Computed values

compound, symmetry, system, theory, result
FeZnPb2O6, "R3, no. 146", uniaxial strain ε = -1.5% along [0001], r2SCAN meta-GGA, "density of states within about 0.2 eV of the Fermi level 0.187 states/eV per atom; spin polarisation near the Fermi level -83.10 %; largest spin moment on one atom 3.976 μB; energy relative to the unstrained cell 1.329 meV/atom; uniaxial stress, positive in tension -2.014 GPa"
zirconium dodecaboride, "Fm-3m, no. 225", -1.2% equibiaxial strain in (111), r2SCAN meta-GGA, "density of states within about 0.4 eV of the Fermi level 0.094 states/eV per atom; energy relative to the unstrained cell 4.654 meV/atom; mean in-plane stress, positive in tension -8.197 GPa"